Calculated properties

When MnO6Sn2 (P4_2/mnm, tetragonal) is calculated with r2SCAN, the equilibrium crystal shape (ECS) elongation is 1.37, the Wulff shape flatness is 1, the fraction of the Wulff shape covered by the predominant {hkl} family is 43 %, the area-weighted mean surface energy from the Wulff construction is 1.41 J m⁻², the formation energy at a particle size of 5 nm is -1.744 eV/atom and the equilibrium crystal shape (ECS) sphericity Ψ is 0.91. We ran r²SCAN+rVV10 on La2Sb4Zn (P-4m2, tetragonal) and found that its lowest antisite pair formation energy is 2.19 eV. We ran r2SCAN on the (010) surface plane of Cu2InS3 (Fdd2, orthorhombic) and found that its surface energy is 0.54 J m⁻². When Ag3SbS4 (Pmn21) (temperature: 300, carriers: electrons, doping: 19) is calculated with AMSET in r²SCAN with spin-orbit coupling, the electron mobility at 300 K (AMSET) is 393 cm²/Vs, the Seebeck coefficient calculated with AMSET at 300 K and an electron concentration of 10¹⁹ cm⁻³ is -105 μV K⁻¹ and the AMSET power factor at 300 K and optimal electron doping is 6.3 μW/(cm K²). We ran r2SCAN on Al2Mo3Si4 (C2, monoclinic) and found that its formation energy is -0.44 eV/atom. When AgAlP2Se6 (C2, monoclinic) is calculated with HSE06, the computed direct band gap is 2.30 eV. When the (130) surface plane of AsNTi3 (Cmcm, orthorhombic) is calculated with r2SCAN, the surface energy is 1.37 J m⁻². When Sc3BO6 (Cmc21) is calculated with r²SCAN+rVV10, the atomic volume is 10.0 A^3/atom. When strontium zirconium oxide (Pnma, orthorhombic) (element: Sr) is calculated with r2SCAN, the mean screening shift of the Sr 3d5/2 core level is 1.66 eV. When ordered Hf0.75Zr0.25N (P-6m2, hexagonal) is calculated with r2SCAN, the modulus of rigidity (G) is 190 GPa and the modulus of elasticity in tension is 461 GPa. We ran PBEsol on MgTiN2 (R-3m) and found that its theoretical density is 4.30 g cm⁻³ and its ΔE vs. competing phases is -90 meV/atom. When the point defect Mg_Ga in ordered Ga0.75Al0.25P (I-42m, tetragonal) is calculated with the study of a defect (r²SCAN, against HSE06's band edges), the defect formation energy E_f (EF at midgap, most favorable chemical potentials) is 0.49 eV. We ran r²SCAN+rVV10 on Cu2MgS2Se2Si (Pmn2_1, orthorhombic) and found that its magnetic moment is 0.00 μB per atom. We ran r2SCAN on the (110) surface plane of pyrochlore yttrium hafnate (Fd-3m, cubic) and found that its ionization potential is 5.83 eV. When the (112) surface plane of CFe2SiU (Cmcm, orthorhombic) is calculated with r2SCAN, the energy of hydrogen adsorption with the regularized-restored SCAN (r²SCAN) functional is -0.90 eV, the adsorption energy of CO calculated with the r²SCAN functional is -2.42 eV and the ΔE(H*) − ΔE(CO*) computed with r2SCAN is 1.52 eV. When YSiTe3 (P21/m) is calculated with r²SCAN+rVV10, the theoretical density is 5.32 g cm⁻³, the ΔE vs. competing phases is 224 meV/atom, the E_coh per atom is 4.02 eV/atom and the N(EF) is 0.31 per eV per atom. We ran r2SCAN on Fe3Ga4V9 (Pm, monoclinic) (remark: the magnetic order is undecided) and found that its magnetic moment is 0.08 μB per atom. We ran r2SCAN on Be15CrO16 (Cm) and found that its atomic volume is 7.2 A^3/atom. We ran r2SCAN on the (10-14) surface plane of Ni3Si4 (R-3m, rhombohedral) and found that its Ead (intact H2S, r2SCAN) is -0.58 eV. When Rb6Si2O7 (P21/c) is calculated with r2SCAN, the theoretical density is 3.95 g cm⁻³, the ΔE vs. competing phases is -31 meV/atom and the E_coh per atom is 4.57 eV/atom. When Ag2HgI2S (Cmc2_1, orthorhombic) is calculated with HSE06, the computed direct band gap is 2.44 eV and the computed energy gap including spin-orbit interaction is 2.26 eV. We ran HSE06 without dispersion (on r²SCAN+rVV10's structures) on hafnium triselenide (P2_1/m, monoclinic) (scheme: MBD-FI, parts: layers) and found that its HSE06 exfoliation energy without dispersion correction is -1.5 meV/Å². We ran r²SCAN+rVV10 on Sc4TiN4 (I4/m) and found that its modulus of rigidity (G) is 126 GPa and its modulus of elasticity in tension is 307 GPa. When Ge63W (P-43m, cubic) is calculated with r2SCAN, the magnetic moment is 0.00 μB per atom.